WMoSTe3 (P21/m)
functional: HSE06
calculated band gap: 1.11 eV

BeSrAsH (11-20) surface (P3m1), 4.0 Å film
functional: MS-B86bl
calculated band gap: 1.93 eV